First-principles data

FeZn(110) slab [P4/mmm], thickness t = 10.7 Å by HSE06 (remark: doubtful) => work function φ 4.33 eV
AuPSr, slab model of the (100) surface, thickness t ≈ 8 Å (ordered-cell indices), Cu substitution at the outermost Au sites by r2SCAN => work function φ 3.05 eV
Sc3ZnAl2 [P4/mmm], (110) surface, 9.3 Å film by r2SCAN+rVV10 (remark: doubtful: the cells may differ in a second way, such as a distortion that only some of them made, so their differences needn't come from the stated change) => work function φ 3.78 eV
Ag3Sn(0001) slab [P6_3/mmc], thickness t = 7.1 Å by LDA (remark: doubtful: the k-mesh, or the interpolation on it, may be too coarse) => work function φ 4.76 eV
TaMo2N3 [P-31m], (10-10) surface, 4.3 Å film by r2SCAN => work function φ 3.93 eV
Cu2NbZr3(110) slab [P4/mmm], thickness t = 9.3 Å by PBEsol => work function φ 3.97 eV
CaBi [P63/mmc], (10-10) surface, 8.4 Å film by PBEsol (remark: doubtful) => work function φ 2.84 eV
AgPd2Sb(110) slab [Fm-3m], thickness t = 11.4 Å by HSE06 => work function φ 4.58 eV
Rh3Ti2Y(101) slab [P4/mmm], thickness t = 8.8 Å by MS-PBEl => work function φ 3.45 eV
CuMg2Ni(110) slab [Fm-3m], thickness t = 4.3 Å by r2SCAN => work function φ 3.49 eV
Co2Ge(100) slab [Pnma], thickness t = 4.9 Å by HISS (remark: doubtful) => work function φ 4.49 eV
PdSc2Si2, slab model of the (100) surface, thickness t ≈ 13 Å (ordered-cell indices), Mg substitution at the outermost Sc sites by HISS => work function φ 4.19 eV
ordered Zr0.5Ti0.5C(11-20) slab [R-3m], thickness t = 8.0 Å by LDA => work function φ 4.00 eV
GaSc5Te4(110) slab [I4/m], thickness t = 12.9 Å by r2SCAN => work function φ 3.32 eV
La2RhSn4(010) slab [Amm2], thickness t = 6.9 Å by optB88-vdW (remark: doubtful: the cell's symmetry or starting geometry may have kept it from a lower structure) => work function φ 3.85 eV
LaCuIn2, (001) film, about 11 Å thick (on the ordered crystal's own axes) by v2-sregTM => work function φ 4.05 eV
NaCl-type GaTe(001) slab, thickness t = 11.6 Å by HSE06 => work function φ 4.59 eV
Sc2Pt2In [P4/mbm], (101) surface, 12.1 Å film by HSE06 => work function φ 3.48 eV
BaRu2BP [I4mm], (100) surface, 6.0 Å film by HSE06 => work function φ 3.68 eV
Co6NiPd(11-20) slab [P3m1], thickness t = 5.0 Å by r2SCAN+rVV10 => work function φ 4.60 eV
AsBa2GePt6(11-20) slab [R-3m], thickness t = 10.0 Å by r2SCAN => work function φ 4.26 eV
Ge4Ni2Pt(0001) slab [R-3m], thickness t = 16.9 Å by PBEsol => work function φ 4.15 eV
WCr [P4/nmm], (001) surface, 12.0 Å film by r2SCAN => work function φ 4.30 eV
θ-NTa(11-20) slab [P-6m2], thickness t = 7.3 Å by PBEsol => work function φ 4.47 eV; vs experiment: NTa (phase not stated): work function = 4.3 eV (film, approximate, gate metal)